crystal & space group & case & theory & remark & result \\
\hline
monoclinic Na2YBiSe4 & P2/m, No. 10 & - & r²SCAN & doubtful & CBM effective mass 0.33 m₀ \\
Cs2CdZrO4 & I-4 & - & optB86b-vdW & - & computed band gap Eg 3.00 eV \\
NiPtAl2 & P4/mmm & -0.8% uniaxial strain along [001] & r2SCAN+rVV10 & - & V/N 13.1 Å³ per atom \\
tetragonal Pd2CuSn & I4/mmm, No. 139 & - & GGA-PBEsol & without LO-TO splitting & top zone-centre optical mode 199 cm^-1 \\